Simulation summary

HfNb2Ru5B2 (space group Cmmm) was studied in r²SCAN, where its Bader partial charge averaged over Hf sites equals 1.74 e, its Bader partial charge averaged over Nb sites equals 1.31 e, its Bader partial charge averaged over Ru sites equals -0.75 e and its Bader partial charge averaged over B sites equals -0.32 e.
Within r²SCAN, Mg2V2O7 (space group P-1) is found to have a number of electrons in occupied 3d states per V atom of 2.9, a mean energy of the filled vanadium 3d states measured from the valence band edge of -3.14 eV, a number of electrons in occupied 2p states per O atom of 5.0 and a mean energy of the filled oxygen 2p states measured from the valence band edge of -2.06 eV.
NaBaIrH6 (space group F-43m) was studied in r²SCAN, where its elastic stiffness constant C11 equals 64.2 GPa, its elastic stiffness constant C12 equals 22.5 GPa and its elastic stiffness constant C44 equals 12.7 GPa.
Within r²SCAN+rVV10, Ho4RuBr5 (space group P42/nnm) is found to have a me* (DOS) of 4.2 m0, a Nc at room temperature of 2.1e+20 cm⁻³, an energy separation between the two lowest conduction bands of 0.00 eV, an effective mass of holes of 1.7 m0, a density of states effective mass of holes of 1.3 m0 and a valence-band effective DOS at room temperature of 3.9e+19 cm⁻³.
La2HfCo (space group Pnma) was studied in r²SCAN, where its La 5d PDOS at EF (states/eV/La atom) equals 0.93, its La 4f PDOS at EF (states/eV/La atom) equals 0.11, its Hf 5d PDOS at EF (states/eV/Hf atom) equals 1.18 and its Co 3d PDOS at EF (states/eV/Co atom) equals 0.57.
Tl2Zr(AsO4)2 (space group P-3) was studied in HSE, where its theoretical minimum direct energy gap equals 5.00 eV, its theoretical band gap with SOC equals 4.78 eV and its theoretical minimum vertical band gap in the presence of SOC equals 4.85 eV.
Within r²SCAN, Zr2FeCo (space group Fm-3m) is found to have a plasma frequency of 4.77 eV, a Fermi velocity vF (rms) of 5.29 ×10⁵ m/s, a λ × ρ0 of 12.0 ×10⁻¹⁶ Ω m² and a spin polarisation of the current of 44 %.
Cs2Li2ThSe4 (space group C2/m) was studied in r²SCAN+rVV10, where its conduction-band effective mass equals 0.82 m0.
Within r²SCAN, Na6InSn2 (space group R-3m) is found to have an In–Sn nearest-neighbor distance of 2.78 Å, a Na–Sn nearest-neighbor distance of 3.15 Å and a smallest sodium–sodium separation d_min of 3.16 Å.
Within r²SCAN+rVV10, Ba2Sb4SiS10 (space group P42/mbc) is found to have a Bader partial charge averaged over Ba sites of 1.54 e, a Bader partial charge averaged over Sb sites of 1.25 e, a Bader partial charge averaged over Si sites of 2.69 e and a Bader partial charge averaged over S sites of -1.08 e.
Within r²SCAN, YNiGe3 (space group Cmmm) is found to have a formation energy of -0.61 eV per atom.
Within r²SCAN, CaIrGe2 (space group Immm) is found to have a resistivity–mean free path product along the worst axis of 51.8 ×10⁻¹⁶ Ω m².